First-principles data

Sc₃RuGa₂Al₃ in #189 / hybrid DFT (HSE06) / E_form: -0.76 eV/atom
Ta₃W₅C₃N₅ in #6, neutral point defect v_C (next to 3 Ta and 2 W), 32-atom cell, from the pure elements / DFT (r2SCAN) / energy of formation: 0.89 eV
PdTl₂Br₂Cl₄ in #139 / hybrid DFT (HSE06) / theoretical band-gap energy: 1.72 eV
Zr₂Sn in #62, (001) slab, 9.1 Å film / DFT (r2SCAN) / theoretical band-gap energy: 0.00 eV
ScInZnSe₃ in #11, (001) slab, 9.7 Å film / DFT (r2SCAN) / IP: 5.27 eV
Cd2OSe in I-42d / DFT (PBEsol) / E_form: -0.75 eV/atom
β-BiI in C2/m, Se substituting for I (site 2 of 2), 1 in 12 / SevenNet-0 (machine-learned potential) (remark: doubtful: it includes the strain energy of another functional's geometry) / substitution energy: 0.46 eV
In₆AlP₆As in #1, point defect Si_P (site 4 of 6), 1 in 12 / DFT (PBEsol) / substitution energy: 1.85 eV